First-principles data

r²SCAN ΔSCF on r²SCAN+rVV10 geometries run on Si(100)-(2×1):F with F–Si–Si–F dimers, O atom (bonded to C and Al, and to Si of the surface) of intact adsorbed AlMe2(OiPr), adsorbed at a surface density of 0.85 × 10¹⁴ per cm² (remark: its lab check passed, but had no case like this; at best metastable, as a reacted form is lower) finished: O 1s binding energy (referenced to the vacuum level of the adsorbate-free surface, calibrated to one measured line) = 538.88 eV
r2SCAN run on amorphous Ga-Zn oxide (Ga:Zn = 5:1), O atom (bonded to 1 Ga and 2 Zn at 1.83 to 1.99 Å), defect-free, quenched sample 3 (remark: such values missed their lab check; a learned potential made the glass) finished: ¹⁷O quadrupole coupling constant (C_Q) = 5.75 MHz, η (EFG) = 0.45
PBE0-D3(BJ)//ωB97X-D3(BJ) run on exit-channel complex of the gas-phase Ni(CH2CHCH2)2 + SiCl(CH3)3 → Ni(CH2CHCH2)Cl + Si(CH2CHCH2)(CH3)3 ligand exchange, S = 0 (remark: not checked against measurements) finished: ΔH(298 K) relative to separated reactants = -6.7 kJ/mol
r²SCAN+rVV10 run on clean Ir(111) surface, band of the torsion of CH3 bonded to N (4 modes per cell) at the reacting site after the step Hf(NMe2)4 → Hf(NMe2)3* + NMe2*, computational cell 1.0 nm² in area (remark: such values missed their lab check in r2SCAN+rVV10; the product may have lower forms) finished: mean harmonic wavenumber weighted by IR intensity = 316 1/cm, harmonic frequency ω of the deuterated analog (D for H) = 273 1/cm
HSE06 run on arsenic vacancy near the interface between HfO2 and Ga-terminated GaAs(001), 1.8 Å into the GaAs from interface 1, the upper cation-terminated (001) face of GaAs against HfO2, at a site bonded to 4 Ga, Fermi level at the VBM of GaAs, against grey As (remark: one site in one model; the defect moves or rebonds away from this site; not converged with the cell's size; not checked against measurements) finished: formation energy, charge state -3 = 6.05 eV
rev-vdW-DF2//r²SCAN+rVV10 run on α-quartz SiO2(10-10) with 7.6 vicinal silanols per nm², etch step (*O)2SiF2 + HF(g) + NH3(g) → (*O)SiF3 + *OH + NH3(g) (HF breaking the Si-O back bond, with NH3 as the proton's relay; once the site has reacted with 1 HF), 1.31 nm² cell (remark: not checked against measurements; a proton is already shared or passed in the adsorbed state) finished: energy change on co-adsorbing the two unreacted molecules (negative means bound) = -1.72 eV
DD-RSH-CAM run on ferroelectric LiTaO3 (R3c), Nb on Ta's site (remark: a further charge may be stable) finished: q_max (stable charge states) = 4 e, lowest charge state that is stable = -2 e
LAK on r²SCAN geometries run on amorphous In-Ga oxide (In:Ga = 2:1), H atom (of a hydroxyl; nearest O at 0.971 and 2.02 Å; its O has In at 2.16 Å (which has 5 O), In at 2.21 Å (6 O)) at interstitial H (charge -1; as a hydroxyl; nearest metals In at 2.8 Å, In at 2.9 Å, Ga at 2.9 Å, In at 3.0 Å and In at 3.1 Å) (remark: such values missed their lab check, which had only other elements; a learned potential made the glass; metals trap two of the electrons, and in HSE06 such forms are almost never as stable as charge +1; includes a lasting rearrangement of the glass) finished: ²H C_Q = 0.276 MHz, η (EFG) = 0.04
PBE0-D3(BJ)//ωB97X-D3(BJ) run on gas-phase dissociative ionization of the Mo(CO)4–pyridine complex to the pyridine radical cation, neutral Mo(CO)4 and 2 electrons, py: pyridine (remark: not checked against measurements) finished: 0 K thermochemical limit for the reaction = 10.40 eV
r2SCAN run on amorphous phase of In-Ga-Zn-O with 1:3:6 cation stoichiometry, O atom (bonded to 1 Ga and 3 Zn; 3.52 Å from the defect) at interstitial H (charge -1; as H on metal; nearest metals Zn at 1.7 Å, Ga at 1.7 Å, Zn at 2.5 Å, Zn at 2.9 Å and Zn at 3.1 Å) (remark: not checked against measurements; a learned potential made the glass; usually not the lowest form at this charge; without the cell's charged background, about 0.2 eV higher per unit of positive charge; with the core hole its sign may differ) finished: initial-state O 1s binding energy relative to the average for oxygen in the defect-free film = 0.02 eV, ΔE_B(O 1s, initial state) with respect to the same site in the defect-free cell = -0.01 eV
r²SCAN ΔSCF run on gallium zinc oxide (amorphous, 2 Ga per 1 Zn), O atom (neighbours Ga at 1.93 Å (which has 5 O), Zn at 1.97 Å (4 O), Ga at 1.98 Å (4 O), Zn at 2.08 Å (4 O); 2.44 Å from the defect) at interstitial H (charge -1; as H on metal; nearest metals Zn at 1.7 Å, Ga at 1.7 Å, Ga at 2.8 Å, Ga at 3.0 Å and Ga at 3.4 Å) (remark: not checked against measurements; a learned potential made the glass; usually not the lowest form at this charge; without the cell's charged background, about 0.2 eV higher per unit of positive charge) finished: O 1s core-level binding energy shift relative to the O average in the defect-free film = -0.15 eV
CCSD(T)//ωB97X-D3(BJ) run on gas-phase addition pathway from OsO4 + GeH4 to OsO2(GeH3O)(OH) (remark: not checked against measurements; its basis overbinds saddles with such heavy atoms, so the barrier is probably too low) finished: activation enthalpy ΔH‡ at 298 K for the singlet pathway from isolated reactants = 63.4 kJ/mol
PBEsol on HSE06 geometries run on wurtzite AlN (P63mc), Hf on Al's site next to a vacancy of Al, charge 0, spin 1, about Cs symmetry, nucleus: Hf with 5 N at 1.95 to 2.60 Å, part of the defect, 4.3 Å from the atom with the most spin (remark: the isotropic part lacks core polarization) finished: ¹⁷⁷Hf isotropic hyperfine parameter a_iso = -1.63 MHz, ¹⁷⁷Hf anisotropic hyperfine parameter b (A∥ = a + 2b) = 0.73 MHz
LDA run on Mg-doped, O-deficient Pca2_1 ZrO2 with Mg on 3.12% of cation sites and O vacancies on 1.56% (charge-compensating) plus 1.56% (uncompensated) of the O sites, zero external stress, one special quasi-random Zr31MgO62 cell, domain-wall-free switching with interchange of the spacer and polar layers (remark: not checked against measurements) finished: ferroelectric switching barrier = 38.1 meV per formula unit, relative energy of the reversed state (initial state = 0, dopants not redistributed) = 21.3 meV per formula unit, spontaneous polarization P_s (half the switched charge along c) = 55.6 μC/cm2
r²SCAN+rVV10//rev-vdW-DF2 run on AlH(CH3) adsorbate on the Al3Sc(111) slab with mixed Al–Sc termination and a pre-existing Cl adlayer of 8.6 atoms/nm², slab area 1.16 × 10⁻¹⁴ cm² per cell (remark: the same calculation in rev-vdW-DF2 missed its lab check on clean surfaces; an adsorbed state may be short-lived) finished: ΔE_f vs. Al(s) and CH4(g) = 0.00 eV
optB86b-vdW on r²SCAN geometries run on ditantalum carbide (P-3m1), Fe(C) finished: Fe magnetic moment = 0 μ_B
HSE06 run on 4H-carborundum, defect pair of substitutional vanadium on the silicon site and substitutional boron on the carbon site, 4H polytype, charge -1, spin 1/2, on the quasi-cubic site of C and the quasi-cubic site of Si, about Cs symmetry, nucleus: Si with 4 C at 1.86 to 1.90 Å, 3.0 Å from the atom with the most spin, mean of 2 alike (remark: a mean over unlike nuclei or directions; sensitive to the k-mesh; the isotropic part lacks core polarization) finished: ²⁹Si A-tensor principal component of least magnitude = -26.0 MHz, ²⁹Si A-tensor principal component of second-largest magnitude = -26.7 MHz, largest-magnitude principal value of the ²⁹Si hyperfine tensor = -29.9 MHz
PBEsol run on zinc blende GaN with Li on 12.5% of the cation sites and P on 12.5% of the cation sites, stress-free, one quasi-random Ga36Li6P6N48 cell (remark: not checked against measurements) finished: ΔE relative to wurtzite = -78.8 meV per formula unit
PBEsol run on clean Ru(0001) surface, band of the bend of CH bonded to two C and Ru (mixed with the C-C stretch of CH bonded to two C and Ru; the 4th highest in wavenumber of 6 such; one mode per cell) at the reacting site before the step C5H5* → C5H4* + H* (earlier: Cp is adsorbed alone), computational cell 1.0 nm² in area (remark: such values missed their lab check in r2SCAN+rVV10) finished: vibrational frequency in the harmonic approximation = 934 1/cm
ωB97M-V/C-PCM//B3LYP-D4 with no outer waters and a literature proton hydration energy run on [Y(NH2OH)(H2O)7]³⁺(aq) ⇌ [Y(NH2O)(H2O)6]²⁺(aq) + H2O(aq) + H⁺(aq), ligand, in any protonation state: hydroxylamine (remark: the same calculation in ωB97M-V/SMD missed its lab check) finished: acid dissociation constant (pKa) at 25 °C = 0.2
PBEsol run on Ti_5 cluster on the clean RuAl(110) surface, most stable horizontal arrangement finished: shortest Ti-Ti bond length in the cluster = 2.66 Å, d_min(Ru_surf) = 2.18 Å, Q_Bader of the cluster = 3.16 e, sum of the Hirshfeld spin moments of the cluster atoms = 1.8 μ_B, energy to detach the cluster from the support with its shape held frozen (positive if bound) = 21.47 eV
r²SCAN+rVV10 run on bare θ-TaN(0001), ending in Ta, surface Ta atom (bonded to 3 N, and to O of the adsorbate; level with the adsorbate-free surface's top heavy atom; one of 3 alike) beside reacted iPrOH (split into C3H7O (on Ta) and H (on Ta)), adsorbed at a surface density of 1.12 × 10¹⁴ per cm² (remark: the surface is metastable, as it has a lower form; other products may be lower) finished: Ta-N bond length (min) = 2.22 Å, longest Ta-N bond distance = 2.25 Å, d(Ta–O_ads) = 2.17 Å
rev-vdW-DF2 run on adsorbate-free GaN(10-10), band of the symmetric C-H stretch of CH3 bonded to Si (the higher in wavenumber of 2 such; 2 modes per cell) at the reacting site after the step SiMe3(NMe2) → SiMe3* + NMe2*, computational cell 1.0 nm² in area (remark: not checked against measurements; the product may have lower forms) finished: IR intensity per cell with the field normal to the surface = 10 km/mol
r2SCAN run on rhombohedral LaAlO3 (R-3c), B on Al's site (remark: this charge state isn't settled) finished: d_min(B–O), q = 0 = 1.39 Å, off-centre displacement of the B atom at charge 0 = 0.89 Å
HSE06 ΔSCF on r²SCAN geometries run on indium zinc oxide (amorphous, 5 In per 1 Zn), O atom (of a hydroxyl; neighbours Zn at 1.91 Å (which has 5 O), In at 2.10 Å (5 O); H at 1.005 Å; 1.0 Å from the defect) at interstitial H (charge -1; as a hydroxyl; nearest metals Zn at 2.3 Å, Zn at 2.6 Å, In at 2.7 Å, In at 2.7 Å and In at 3.0 Å) (remark: a learned potential made the glass; it may ionize in a larger cell; metals trap two of the electrons, and in HSE06 such forms are almost never as stable as charge +1; includes a lasting rearrangement of the glass; without the cell's charged background, about 0.2 eV higher per unit of positive charge) finished: O 1s core-level binding energy shift relative to the O average in the defect-free film = 0.89 eV
binary-encounter-Bethe (BEB) theory on G0W0 levels//ωB97X-D3(BJ) run on gaseous MoSF4, name: tetrafluorosulfidomolybdenum (remark: not checked against measurements) finished: total electron ionization (EI) cross-section maximum = 11.9 Å², electron energy at the peak of the ionisation cross section = 100 eV
BEEF-vdW on rev-vdW-DF2 geometries run on bare β-Ga2O3(010), ordered monolayer of the amine C12H27N (R-NH2 → RNH2*, R = dodecyl), coverage 1.46 molecules nm⁻², 1 per surface cell (remark: not checked against measurements; the uncoated surface has a lower, rebuilt form) finished: grafting energy per molecule from the vapour onto the ungrafted surface (favourable when negative) = -2.31 eV
LDA on PBEsol geometries run on aluminium (Fm-3m), randomly distributed As_Al substitutional defects, defect-to-lattice-site ratio 12.0:100 finished: DOS at E_F = 0.41 states/(eV atom)
r²SCAN+rVV10 run on N-bound H⁺ at the 180° (21-30) DW in wz-AlN, IDB* structure, kink-kink separation 2.5 cells, kink-mediated wall motion using the existing kinks, defect charge state q = +1, areal density 1/(123 Å²) on the wall finished: shortest bond length of H at its most favourable position at the domain wall = 1.02 Å, net Bader charge of H at its preferred position at the wall = 0.27 e, shortest H bond length in the preferred domain = 1.01 Å, Bader charge of H in its preferred domain = 0.23 e
r2SCAN run on In2O3 in the amorphous state, O atom (bonded to 3 In at 2.05 to 2.15 Å), defect-free quenched configuration #6 (remark: such values missed their lab check; a learned potential made the glass) finished: ¹⁷O quadrupole coupling constant (C_Q) = 5.07 MHz, η (EFG) = 0.42
r2SCAN run on ordered Mg0.125Zn0.875Se (F-43m), Nb(Zn), chemically ordered alloy, 4b site, 4 Se neighbors, mean bond length 2.47 Å (remark: the spin is unsure) finished: number of unpaired electrons in the +3 charge state = 0.0, number of unpaired electrons in the +2 charge state = 1, number of unpaired electrons in the +1 charge state = 2, Nb site-projected magnetic moment inside the PAW augmentation sphere, defect charge +2 = 0.78 μ_B, Nb site-projected magnetic moment inside the PAW augmentation sphere, defect charge +1 = 1.45 μ_B
HSE06 on r²SCAN geometries run on amorphous In-Ga-Zn oxide (In:Ga:Zn = 5:1:3), H atom (neighbours In at 1.85 Å (which has 4 O); nearest O at 2.59 and 2.70 Å) at an O vacancy with one H 2.3 Å away (charge 0; as H on metal; the missing O was bonded to 3 In and 1 Zn; the metals nearest to the vacant site are In at 1.9 Å, In at 2.0 Å, In at 2.7 Å, Zn at 2.7 Å and In at 3.4 Å) (remark: a learned potential made the glass; the structure isn't a minimum in HSE06; this form is never the stable one in HSE06) finished: s-orbital spin population in the atom's PAW sphere = 0.020 electrons